DFT results

| Crystal | Symmetry | Case | Theory | Result |
|---|---|---|---|---|
| cobalt phosphosulfide (CoPS) | P213 | - | WC | ΔH_f -0.71 eV/atom |
| Sr2AuSn intermetallic | Amm2 | - | GGA-PBEsol | V/N 31.6 Å³ per atom |
| SrZrIrAl intermetallic | F-43m | - | r²SCAN | ΔH_f -0.26 eV/atom |
| ScFeCo intermetallic | Imma | - | SevenNet-l3i5 (machine-learned potential) | wavenumber of the lowest-lying optical phonon at the Brillouin zone centre (negative if imaginary) 102.0 1/cm |
| Mg3SnSe2Te2 | R3m | (11-20)-plane biaxial strain: -1.2% | GGA-PBEsol | theoretical bandgap 0.15 eV |
| Sr4Te3 (strontium telluride) | R-3m | uniaxial strain ε = -0.8% along [1-100] | r²SCAN | length of lattice vector a 4.648 Å; c lattice constant 46.12 Å; theoretical density 4.211 g cm⁻³; mean distance to the closest neighbouring atom 3.326 Å; distance from strontium to the closest atom in its first coordination shell 3.319 Å; longest Sr bond length in the first coordination shell 3.344 Å |
| Sc3FeGa3Ge2 (scandium iron gallium germanide) | P-62m | - | SevenNet-l3i5 (machine-learned potential) | elastic stiffness constant C44 44.41 GPa; ν_VRH 0.342; polycrystalline longitudinal sound velocity 4.960 km/s; v_t (polycrystal) 2.431 km/s; Θ_D (elastic) 315.5 K |
| KTaI6 (potassium tantalum iodide) | C2/m | - | rev-vdW-DF2 | directionally averaged hole effective mass (harmonic mean) 1.200 m0 |
| diarsenic trisulfide (As2S3) | P-1 | (001)-plane biaxial strain: +2% | r²SCAN+D3(BJ) | directionally averaged hole effective mass (harmonic mean) 1.315 m0; ΔE vs. the undeformed cell 3.092 meV per atom; average in-plane normal stress (+ tensile, − compressive) 1.060 GPa |
| Ba2PbO2S2 | P21/m | lattice fixed to that of Ba2GeO2S2 | GW (G0W0 from r²SCAN) | theoretical bandgap 2.16 eV |
| SnGe2SiO8 | Cmmm | +1.6% uniaxial strain along [010] | GGA-PBEsol | V/N 9.8 Å³ per atom |
| CsMg2Cd2As3 | P-4m2 | - | HSE06 | theoretical bandgap 1.45 eV |